{"compound": "Pd1 Zn2 Zr3", "space_group": "P4/mmm", "system": "(101) surface, 12.5 Å thick film", "method": "HSE06", "calculated band-gap energy [eV]": 0.0}
{"compound": "Li5 N4 Re1", "space_group": "Pmmn", "system": "(010) surface, 13.4 Å thick film", "method": "PET-OMat-S (machine-learned potential)", "surface energy [J/m²]": 0.9}
{"compound": "Pb6 S5", "space_group": "C2/m", "system": "(110) surface, 11.8 Å thick film", "method": "HSE06", "WF [eV]": 3.0}
{"compound": "β-AgGaO₂", "system": "(100) surface, 13.6 Å thick film", "method": "LDA", "calculated direct band gap [eV]": 0.424, "lab value": "bulk AgGaO2 (β, cristobalite structure, Pna21): band gap = 2.18 eV"}
{"compound": "ordered Sn₀.₂₅Ge₀.₇₅S₀.₅Te₀.₅", "space_group": "Pm", "system": "Se_S (5-fold site), site fraction 1/8", "method": "LDA", "calculated max. energy gap near EF [eV]": 0.335, "calculated HOMO-LUMO gap [eV]": 0.335}
{"compound": "Sn3Ge4", "space_group": "C2/m", "system": "(001) surface, 12.8 Å film, hydrogen-capped", "method": "PBEsol", "calculated direct band gap [eV]": 0.430}
{"compound": "Ga2 In3 N6 Sc1", "space_group": "P1", "method": "SOGGA11", "remark": "doubtful: it includes the strain energy of another functional's geometry", "ΔE_mix vs. Imm2 GaIn₂N₃ and Imm2 GaSc₂N₃ [meV atom⁻¹]": -3.206}
{"compound": "TiRuFeAl", "space_group": "F-43m", "system": "Cu substituting for Ru, 1 in 8", "method": "SevenNet-0 (machine-learned potential)", "energy of substitution [eV]": 1.1}
{"compound": "Ir1 Si3 Th1", "space_group": "I4mm", "system": "(100) surface, 4.2 Å thick film", "method": "HSE06", "remark": "doubtful: it includes the strain energy of another functional's geometry", "surface energy [J/m²]": 1.5}
{"compound": "ordered Mg₀.₄Cd₀.₆S₀.₆Se₀.₄", "space_group": "Cm", "system": "N_S (next to 1 Cd and 3 Mg), site fraction 1/9", "method": "PBEsol", "energy of substitution [eV]": 3.6}
{"compound": "Au2 Pd7 Ta3", "space_group": "I4/mmm", "system": "neutral V_Ta (next to 12 Pd), 24-atom host supercell, chemical potentials taken from the elemental phases", "method": "HSE06", "remark": "doubtful: it includes the strain energy of another functional's geometry", "E_form [eV]": 3.5}
{"compound": "C1 W2", "space_group": "P3̄1m", "method": "HSE06", "electronic DOS in a window of about ±0.4 eV centered on the Fermi energy [states/eV per atom]": 0.445}
{"compound": "Al5 W1", "space_group": "P6₃22", "system": "Re_W, site fraction 1/6", "method": "PBEsol", "energy of substitution [eV]": -0.3}
{"compound": "Rh2In3", "space_group": "P-3m1", "system": "(0001) surface, 5.5 Å film", "method": "PBEsol", "surface energy [J/m²]": 1.1}
{"compound": "La1 Mg8 Zn4", "space_group": "I4/mmm", "system": "neutral Hᵢ, calculated in a cell of 52 atoms", "method": "r2SCAN", "maximum host-atom displacement [Å]": 0.070}
{"compound": "La6 S2 Se1 Te3", "space_group": "C2/m", "system": "(010) surface, 6.4 Å thick film", "method": "EV93", "electronic DOS in a window of about ±0.2 eV centered on the Fermi energy [states/eV per atom]": 0.766}